{"compound": "Sc5GaSb2", "space_group": "I4/mcm, no. 140", "method": "r²SCAN", "average Sc Bader charge [e]": 1.26, "average Ga Bader charge [e]": -1.97, "average Sb Bader charge [e]": -2.18}
{"compound": "NaSrInCl6", "space_group": "P-31c, no. 163", "method": "r²SCAN+rVV10", "EFG Vzz (Na) [×10²¹ V/m²]": 0.126, "EFG asymmetry (Na)": 0.00, "Na NQCC (absolute value) [MHz]": 0.318, "highest Na NQR frequency [MHz]": 0.159, "EFG Vzz (Sr) [×10²¹ V/m²]": 3.36, "EFG asymmetry (Sr)": 0.00}
{"compound": "ZrMn2Ge2", "space_group": "I4/mmm", "method": "r²SCAN", "Ge 4p electron count per atom (filled states)": 3.1, "centroid of the occupied Ge 4p PDOS (EF = 0) [eV]": -3.84}
{"compound": "Nb3B2As", "space_group": "P63/mmc, no. 194", "method": "r²SCAN", "imaginary part of the dielectric constant due to interband transitions at 0.5 eV": 52, "imaginary part of the dielectric constant due to interband transitions at 0.75 eV": 49, "imaginary part of the dielectric constant due to interband transitions at 1 eV": 38, "imaginary part of the dielectric constant due to interband transitions at 1.25 eV": 28, "imaginary part of the dielectric constant due to interband transitions at 1.5 eV": 22, "imaginary part of the dielectric constant due to interband transitions at 2 eV": 20}